First-principles data

Within DFT (PBEsol), MgCd2STe2 in Cm is found to have a V/N of 30.2 Å^3/atom. Within DFT (PBEsol), a (1 1 0)-oriented Fe2 Ir1 Zr3 surface in P4/mmm (6.8 Å film) is found to have a DOS near E$_{F}$ (about ±0.2 eV) of 1.123 states/eV per atom, an electron spin polarization in an energy window around E$_{F}$ of -43.56 % and a maximum local spin moment of 1.188 Bohr magnetons. a (0 1 0)-oriented Br1 Nd1 S1 surface in P2$_{1}$/c (7.0 Å film) was studied in MACE-MPA-0 (machine-learned potential), where its E$_{surf}$ equals 0.74 J/m^2. The (11-20) surface of BaZnOS in P3m1 (8.0 Å film) was studied in DFT (r2SCAN), where its electron affinity (EA) equals 1.56 eV. Within BEEF-vdW, Lu substituting for U in UPt2Si2 in Fmmm (1 in 6) (remark: doubtful: the moment doesn't fit the electron count, so bands are partly filled on this k-mesh) is found to have a net magnetic moment of the simulation cell (spin only) of 2.87 Bohr magnetons and a maximum local spin moment of 2.296 Bohr magnetons. Within SCAN+rVV10, lithium substituting for magnesium (site 3 of 5) in Mg15 Sc1 in P-6m2 (1 in 45) (remark: doubtful: it includes the strain energy of another functional's geometry) is found to have a substitution energy E$_{sub}$ of 0.04 eV. The (110) surface of MnPtCuAl in F-43m (6.4 Å film) was studied in PBEsol+DMFT, where its largest local d moment surviving at long times in the paramagnet equals 3.873 Bohr magnetons and its largest instantaneous d-electron local moment equals 3.960 Bohr magnetons. Within optB88-vdW, phosphorus substituting for arsenic (next to 3 Ga and 1 In) in As2 Ga1 In1 in Pmm2 (1 in 12) is found to have a calculated HOMO-LUMO energy gap ΔE$_{HL}$ of 0.000 eV. Within PET-OMat-S (machine-learned potential), the neutral magnesium vacancy in Au4 Cu1 Mg2 Sn1 in R-3m (32-atom cell, from the pure elements) is found to have an energy of formation of 1.15 eV. Within rev-vdW-DF2, a sheet of Hf1 Pt1 Se6 Sn1 is found to have an E$_{vac}$ − E$_{VBM}$ of 5.94 eV. Palladium substituting for gold in Au2 Zn3 in P-3m1 (1 in 18) was studied in DFT (LDA), where its DOS near E$_{F}$ (about ±0.4 eV) equals 0.337 states/eV per atom. Within LDA+U, zinc substituting for germanium in scheelite-type HfGeO$_{4}$ (1 in 4) is found to have a calculated maximum gap around the Fermi energy of 4.016 eV and a calculated HOMO-LUMO energy gap ΔE$_{HL}$ of 0.000 eV. Within rSCAN, Co1 Ge3 Ni2 Pd1 Zr2 in Amm2 (remark: doubtful: it includes the strain energy of another functional's geometry) is found to have a formation energy referenced to the Amm2 phases of Zr$_{2}$CoPd$_{3}$Ge$_{3}$ and Zr$_{2}$CoNi$_{3}$Ge$_{3}$ of -9.151 meV/atom. Within TM, lanthanum substituting for barium in Ba1 Li1 P1 in P-6m2 (1 in 8) (remark: doubtful: the moment doesn't fit the electron count, so bands are partly filled on this k-mesh) is found to have a net magnetic moment of the simulation cell (spin only) of 0.778 Bohr magnetons and a maximum local spin moment of 0.100 Bohr magnetons. Within DFT (PBEsol), silicon substituting for aluminum (next to 4 Sb) in Al1 As1 In2 Sb2 in P3m1 (12.5% Si) is found to have an a of 4.428 Å, a lattice parameter c of 21.62 Å, an average distance from the impurity site to the 4 nearest atoms of 2.650 Å and a relative variation of the volume per atom of 0.178 %. Within DFT (r2SCAN), In substituting for Sn in RuSn2 in I4/mcm (1 in 16) is found to have a DOS near E$_{F}$ (about ±0.4 eV) of 0.632 states/eV per atom. Within BLYP, Lu substituting for Ir in IrGe4 in P3121 (1 in 6) (remark: doubtful: it includes the strain energy of another functional's geometry) is found to have a substitution energy E$_{sub}$ of 1.14 eV. Within DFT (PBEsol), Ag3 Gd1 In3 Y2 in Amm2 is found to have a V/N of 22.6 Å^3/atom. Within rVV10, Bi2 Sb2 Se1 Te5 in C2/m is found to have an a of 7.587 Å, a unit-cell parameter b of 4.404 Å and a lattice parameter c of 20.56 Å. The (110) surface of MgZr2Ti in P4/mmm (6.4 Å film) was studied in DFT (PBEsol), where its DOS near E$_{F}$ (about ±0.2 eV) equals 1.461 states/eV per atom. The (010) surface of CsCNSe in Pnma (9.5 Å film) was studied in EV93, where its E$_{vac}$ − E$_{VBM}$ equals 4.68 eV. a (1 0 0)-oriented Ba1 Co2 Ga5 surface in Immm (6.1 Å film) was studied in DFT (r2SCAN), where its DOS near E$_{F}$ (about ±0.2 eV) equals 0.518 states/eV per atom. The neutral bromine vacancy (2-fold site) in Br4 Ca1 Tl2 in P-1 (35-atom cell, from the pure elements) was studied in hybrid DFT (HSE06) (remark: doubtful: it includes the strain energy of another functional's geometry), where its energy of formation equals 3.63 eV. Within SOGGA11, yttrium substituting for titanium (12-fold site) in Se4 Ti5 in I4/m (1 in 15) is found to have a DOS near E$_{F}$ (about ±0.4 eV) of 0.851 states/eV per atom. a (1 0 0)-oriented C1 N1 Ti2 W2 surface in I-4m2 (8.4 Å film) was studied in r2SCAN+SOC, where its work function φ equals 3.94 eV. Cd1 Mg1 O2 in Pmmn was studied in r2SCAN+D3(BJ), where its V/N equals 11.1 Å^3/atom. Within PBEsol+D3(BJ), As2 Si1 Sr1 in I-42d is found to have a hole effective mass (harmonic mean over directions) of 0.251 m₀. Nb1 Zn3 Zr4 in P4/mmm was studied in SevenNet-0 (machine-learned potential) (remark: doubtful: it relaxed to a cell whose proportions differ from the given one's by over 8%), where its stiffness matrix element C44 equals 19.75 GPa and its Hill-averaged Poisson ratio equals 0.448. Within hybrid DFT (HSE06), a (10-10)-oriented Au4 Mg3 Y2 surface in P-3m1 (12.3 Å film) (remark: doubtful: the cell's symmetry or starting geometry may have kept it from a lower structure) is found to have a work function φ of 3.24 eV. Within DFT (PBEsol), a (1 1 0)-oriented Co1 Ga1 Pt1 Sc1 surface in F-43m (6.5 Å film) is found to have an E$_{surf}$ of 1.59 J/m^2. The neutral tantalum vacancy in Co1 Ta2 Ti2 in I4/mmm (25-atom cell) was studied in DFT (r2SCAN), where its DOS near E$_{F}$ (about ±0.4 eV) equals 0.954 states/eV per atom, its electron spin polarization in an energy window around E$_{F}$ equals 9.96 %, its net magnetic moment of the simulation cell (spin only) equals 2.666 Bohr magnetons and its maximum local spin moment equals 1.398 Bohr magnetons. Within DFT (r2SCAN), a (0 0 1)-oriented O2 Sn1 Zn1 surface in P-1 (4.4 Å film) is found to have an E$_{vac}$ − E$_{VBM}$ of 5.52 eV.